{"formula": "Zr3CAs", "sg": "Cmcm", "case": "(110) surface, 10.0 Å film", "xc": "HSE06", "remark": "doubtful: it includes the strain energy of another functional's geometry", "surface energy γ [J m-2]": 2.34}
{"formula": "FeSbSe", "sg": "P21/c", "case": "(010) surface, 9.0 Å film", "xc": "r²SCAN", "surface energy γ [J m-2]": 0.97}